DFT results

r2SCAN+D3(BJ) run on Bi2 In1 Se4 [R-3m], free-standing 2D crystal, 1 layer finished: density of electronic states g(E) within roughly 0.2 eV on either side of the Fermi level = 0.682 states/eV per atom
DFT-PBEsol run on (010) Ca5 O6 Sr1 surface [C2/m], 10.3 Å film finished: electron affinity χ = 1.39 eV
DFT-PBEsol run on (110) In5 S7 surface [C2/m], 10.8 Å film finished: surface energy = 0.45 J m⁻²
DFT-r2SCAN run on Ru2Al3 [I4/mmm], Pd substituting for Ru, 1 in 18 finished: density of electronic states g(E) within roughly 0.4 eV on either side of the Fermi level = 0.254 states/eV per atom
DFT-r2SCAN run on Ca1 Hf1 Ir2 Zr1 [I-4m2] finished: volume per atom = 22.2 A^3/atom
r2SCAN+D3(BJ) run on As1 Ge1 Se1 [C2/m], free-standing 2D crystal, 3 layers finished: computed band gap E_g = 0.75 eV
DFT-PBEsol run on (110) Al3 Ru5 Ti2 surface [P2/m], 11.1 Å film finished: electron work function = 3.90 eV
r2SCAN+rVV10 run on SrSnO3 [P21/m], neutral H interstitial, 30-atom cell finished: net magnetic moment of the simulation cell (spin only) = 1 μB, largest on-site spin moment = 0.176 μB
DFT-PBEsol run on (110) Mn1 Rh2 Sc1 surface [Fm-3m], 4.4 Å film finished: average nearest-neighbor distance ⟨d_NN⟩ = 2.560 Å, extent of the slab's atomic coordinates along the surface normal = 2.586 Å, shortest interatomic distance d_min = 2.553 Å
DFT-PBEsol run on (100) Hg3 S1 Se2 surface [Cmc21], 6.4 Å film finished: surface energy = 0.20 J m⁻²
DFT-PBEsol run on orthorhombic KNbO3, neutral O(i) center, 30-atom cell, from the pure elements finished: formation enthalpy = 1.46 eV
HSE12s run on GaB3N3P [P3m1], (11-20) surface, 4.3 Å film finished: ionisation energy = 5.50 eV
PBEsol+DMFT run on bcc Au, Co(Au) center, 1 in 32 finished: largest long-lived d-shell local moment in the paramagnetic state = 1.869 μB, instantaneous d-shell moment (maximum over sites) = 1.970 μB
DFT-PBEsol run on Cu4 Mg5 Rh1 [P4/mmm], neutral V(Mg) center (site 3 of 3), 40-atom cell, from the pure elements finished: formation enthalpy = 2.45 eV
DFT-PBEsol run on Hf2 Ni4 Si4 Zr1 [C2/m] finished: density of electronic states g(E) within roughly 0.4 eV on either side of the Fermi level = 0.377 states/eV per atom
DFT (LDA) run on (0001) Cu9 Ni1 Pt2 surface [P-3m1], 6.3 Å film (remark: doubtful) finished: electron work function = 5.41 eV